DFT results

r²SCAN+U+rVV10 predicts that Rb2WI6 [I4/m] has an electron effective mass of 2.60 electron masses.
r²SCAN+rVV10 gives Ca2AgScTe4 [P2/m] an electron effective mass of 0.51 electron masses.
r²SCAN+rVV10 predicts that RbNaSe [P4/nmm] has an electron effective mass of 0.27 electron masses.
r²SCAN+rVV10 gives Cs2TiI4F2 [C2/m] an electron effective mass of 3.30 electron masses.
r²SCAN+rVV10 predicts that RbSm2CuSe4 [Cmcm] has an electron effective mass of 0.59 electron masses.
r²SCAN+rVV10 predicts that Tl4CeSe4 [C2/m] has an electron effective mass of 47.00 electron masses.
r²SCAN predicts that Cs2Ge4O9 [P63/m] has an electron effective mass of 0.39 electron masses.
r²SCAN+U+rVV10 predicts that RbZnVCl6 [C2] has an electron effective mass of 27.00 electron masses.
r²SCAN+rVV10 gives RbAgPo [P63/mmc] an electron effective mass of 0.03 electron masses.
r²SCAN+U predicts that CuCo2F6 [P42/mnm] has an electron effective mass of 4.30 electron masses.
r²SCAN+rVV10 predicts that CsSrBr2Cl [P4/mmm] has an electron effective mass of 0.39 electron masses.
r²SCAN+rVV10 gives MgGa2Te4 [P-42m] an electron effective mass of 0.19 electron masses.